Computed values

compound; symmetry; theory; result
Sm2O3; C2/m; r2SCAN shifted to the HSE06 gap; "refractive index at 589 nm (at 14° from a) 2.00; refractive index at 589 nm (at 24° from c) 2.04; refractive index at 589 nm (along b) 2.05"
Ag₃TiF₉; No. 9; r2SCAN shifted to the HSE06 gap; "refractive index at 589 nm (along b) 0.86; refractive index at 589 nm (at 9° from a) 1.13; refractive index at 589 nm (nearly perpendicular to the ab plane) 1.76"
Fr₂PaOCl₅; No. 107; r2SCAN+rVV10 shifted to the HSE06 gap; "refractive index at 589 nm (across c) 1.73; refractive index at 589 nm (along c) 1.74"
TiBrCl₂; No. 38; r2SCAN+U+rVV10 shifted to the HSE06 gap; "refractive index at 589 nm (along a) 2.22; refractive index at 589 nm (along b) 2.02; refractive index at 589 nm (along c) 1.97"
TiP₂S₆; No. 43; r2SCAN shifted to the HSE06 gap; "refractive index at 589 nm (along a) 2.50; refractive index at 589 nm (along b) 2.70; refractive index at 589 nm (along c) 3.01"
Y₃O₃Se; No. 148; r2SCAN shifted to the HSE06 gap; "refractive index at 589 nm (across c) 2.89; refractive index at 589 nm (along c) 2.83"
C₁₂H₁₈MoN₆O₃; No. 148; r2SCAN+rVV10 shifted to the HSE06 gap; "refractive index at 589 nm (across c) 1.86; refractive index at 589 nm (along c) 1.76"
SrVO2(PO4); P21/c; r2SCAN shifted to the HSE06 gap; "refractive index at 589 nm (at 39° from c) 1.88; refractive index at 589 nm (at 40° from a) 1.97; refractive index at 589 nm (along b) 2.02"
K2PdCl4F2; I4/mmm; r2SCAN shifted to the HSE06 gap; "refractive index at 589 nm (across c) 2.10; refractive index at 589 nm (along c) 1.74"
NaZn2AlTe4; I-42m; r2SCAN+rVV10 shifted to the HSE06 gap; "refractive index at 589 nm (across c) 2.80; refractive index at 589 nm (along c) 2.83"
Mo₂O₃ (dimolybdenum trioxide); No. 167; r2SCAN+U shifted to the HSE06 gap; "refractive index at 589 nm (across c) 2.67; refractive index at 589 nm (along c) 2.72"
RbNdMo₂O₈; No. 60; r2SCAN shifted to the HSE06 gap; "refractive index at 589 nm (along a) 1.96; refractive index at 589 nm (along b) 1.96; refractive index at 589 nm (along c) 1.94"
C₁₂H₁₀Ho₂O₁₆; No. 2; r2SCAN+rVV10 shifted to the HSE06 gap; "refractive index at 589 nm (at 37° from a) 1.64; refractive index at 589 nm (at 20° from c) 1.79; refractive index at 589 nm (at 43° from b) 1.85"
Rb₂NaMgCl₅; No. 36; r2SCAN+rVV10 shifted to the HSE06 gap; "refractive index at 589 nm (along a) 1.62; refractive index at 589 nm (along b) 1.63; refractive index at 589 nm (along c) 1.62"
TlInGeF6; P3m1; r2SCAN shifted to the HSE06 gap; "refractive index at 589 nm (across c) 1.80; refractive index at 589 nm (along c) 1.78"
PbRhIO6; P312; r2SCAN shifted to the HSE06 gap; "refractive index at 589 nm (across c) 2.46; refractive index at 589 nm (along c) 2.25"